DFT results

vdW-DF2 predicts that Nb4Ni (space group Fmmm) has a mean atomic volume of 17.7 Å^3/atom.